DFT results

Within DFT-PBE, RhO2 (P42/mnm) is found to have an average DOS within approximately ±0.2 eV of the Fermi level of 0.620 states/eV per atom.

Cu3Au-type Ir3Zr(111) (9.2 Å thick) was studied in DFT (LDA), where its average DOS within approximately ±0.2 eV of the Fermi level equals 1.054 states/eV per atom.

Within rev-vdW-DF2, the (001) surface of naquite (iron monosilicide) (11.2 Å thick) (remark: doubtful: the average over energy may be far from the value at the Fermi level itself, and can even change the other way) is found to have an average DOS within approximately ±0.2 eV of the Fermi level of 1.159 states/eV per atom.

A free-standing 2D crystal of HfTaTe4 (P2/m) (layer number N = 1) was studied in DFT-PBEsol, where its average DOS within approximately ±0.2 eV of the Fermi level equals 0.516 states/eV per atom.

A sheet of NbSTe (R3m) (2 layers) was studied in MS2, where its average DOS within approximately ±0.2 eV of the Fermi level equals 1.015 states/eV per atom.

Within DFT-r2SCAN, CdSnTe3 (R3m) is found to have an average DOS within approximately ±0.2 eV of the Fermi level of 0.474 states/eV per atom.

germanium was studied in DFT-PBEsol, where its average DOS within approximately ±0.2 eV of the Fermi level equals 0.019 states/eV per atom.

Within MS2, In2PAs (R-3m) is found to have an average DOS within approximately ±0.2 eV of the Fermi level of 0.505 states/eV per atom and a Fermi velocity averaged over the Fermi surface of 6.830 10⁵ m/s.

Within DFT-PBE, the (110) surface of LiAg2Ge (Fm-3m) (11.4 Å film) is found to have an average DOS within approximately ±0.2 eV of the Fermi level of 0.218 states/eV per atom.

ThCo2Si2 (I4/mmm) was studied in DFT-PBEsol, where its average DOS within approximately ±0.2 eV of the Fermi level equals 0.748 states/eV per atom, its spin polarization near EF equals 31.90 %, its Voigt–Reuss–Hill shear modulus equals 83.30 GPa, its VRH-averaged elastic modulus E equals 213.7 GPa, its elastic stiffness constant C11 equals 260.6 GPa and its elastic stiffness constant C12 equals 90.15 GPa.

Within vdW-DF-cx, Mo2Re(100) (Fmmm) (4.7 Å thick) is found to have an average DOS within approximately ±0.2 eV of the Fermi level of 1.379 states/eV per atom.

A (100)-oriented slab of Au2CuPt3 (around 9 Å in thickness, indices relative to the ordered structure's axes) was studied in DFT-PBEsol (remark: doubtful), where its average DOS within approximately ±0.2 eV of the Fermi level equals 0.713 states/eV per atom.

Within vdW-DF, a free-standing 2D crystal of HfSSe3Ta (Cm) (layer number N = 1) is found to have an average DOS within approximately ±0.2 eV of the Fermi level of 0.355 states/eV per atom.

CoRh(110) (P4/mmm) (7.5 Å thick) was studied in DFT-PBE, where its average DOS within approximately ±0.2 eV of the Fermi level equals 1.653 states/eV per atom, its spin polarization near EF equals -21.50 % and its maximum spin magnetic moment on a single atom equals 1.863 μ_B.

The (11-20) surface of TiTaC2 (R-3m) (9.3 Å film) was studied in DFT-PBE, where its average DOS within approximately ±0.2 eV of the Fermi level equals 0.372 states/eV per atom.

The (11-20) surface of HfVN2 (P-6m2) (5.3 Å film) was studied in DFT-r2SCAN, where its average DOS within approximately ±0.2 eV of the Fermi level equals 0.466 states/eV per atom.

Within DFT-r2SCAN, the (10-10) surface of WCu5 (P6322) (3.9 Å film) is found to have an average DOS within approximately ±0.2 eV of the Fermi level of 0.500 states/eV per atom.

Within revPBE, dinickel germanide(11-20) (P6_3/mmc) (6.0 Å thick) is found to have an average DOS within approximately ±0.2 eV of the Fermi level of 0.782 states/eV per atom.

Within DFT-PBEsol, Al4NiRu(11-20) (R-3m) (4.0 Å thick) is found to have an average DOS within approximately ±0.2 eV of the Fermi level of 0.717 states/eV per atom.

A (11-20) film of YGa2 (about 13 Å thick, with Li for the outermost Ga) was studied in DFT-PBE, where its average DOS within approximately ±0.2 eV of the Fermi level equals 0.828 states/eV per atom.

MnZn(110) (Pm-3m) (10.4 Å thick) was studied in WC, where its average DOS within approximately ±0.2 eV of the Fermi level equals 0.793 states/eV per atom, its spin polarization near EF equals -58.49 % and its maximum spin magnetic moment on a single atom equals 3.283 μ_B.

AsGePZn (R3m) was studied in DFT-PBEsol, where its average DOS within approximately ±0.2 eV of the Fermi level equals 0.080 states/eV per atom.

Within DFT-PBE, the (110) surface of Co3Pd (Pmmm) (6.2 Å film) is found to have an average DOS within approximately ±0.2 eV of the Fermi level of 1.117 states/eV per atom, a spin polarization near EF of -82.89 % and a maximum spin magnetic moment on a single atom of 1.853 μ_B.

rock-salt zirconium(III) nitride(001) (4.6 Å thick) was studied in DFT-r2SCAN, where its average DOS within approximately ±0.2 eV of the Fermi level equals 0.458 states/eV per atom.

Ba2Ge4Ni5(100) (C2/m) (5.4 Å thick) was studied in DFT-PBEsol (remark: doubtful), where its average DOS within approximately ±0.2 eV of the Fermi level equals 0.771 states/eV per atom.

Al6CuRu2(100) (C2/m) (8.4 Å thick) was studied in DFT-PBEsol, where its average DOS within approximately ±0.2 eV of the Fermi level equals 0.364 states/eV per atom.

Ge2HfSi2Ti(110) (F222) (4.3 Å thick) was studied in DFT-r2SCAN, where its average DOS within approximately ±0.2 eV of the Fermi level equals 0.452 states/eV per atom.

A free-standing 2D crystal of Fe2Se4V (C2/m) (layer number N = 1) was studied in rev-vdW-DF2, where its average DOS within approximately ±0.2 eV of the Fermi level equals 0.649 states/eV per atom, its spin polarization near EF equals -9.22 % and its maximum spin magnetic moment on a single atom equals 2.310 μ_B.

The (001) surface of Cu2Sb (P4/nmm) (18.5 Å film) was studied in DFT-PBE, where its average DOS within approximately ±0.2 eV of the Fermi level equals 0.339 states/eV per atom.

Within DFT-PBEsol, AlHf3N (Cmcm) is found to have an average DOS within approximately ±0.2 eV of the Fermi level of 0.485 states/eV per atom.

Within AM05, tetragonal germanium monoarsenide(100) (9.3 Å thick) (remark: doubtful) is found to have an average DOS within approximately ±0.2 eV of the Fermi level of 0.423 states/eV per atom.

Within DFT-PBEsol, PbTi3(0001) (P6_3/mmc) (9.5 Å thick) is found to have an average DOS within approximately ±0.2 eV of the Fermi level of 1.552 states/eV per atom.